Computed values

Q: What does PET-OMat-S (machine-learned potential) give for Pb3In2Zn2P4 in P-3m1 (remark: without LO-TO splitting)?
A: The top optical phonon is 241 cm⁻¹.

Task: estimate the DFT (LDA) result for SnCdTe2 in R3m.
Answer: hole mass (harmonic mean over directions) 0.328 m_e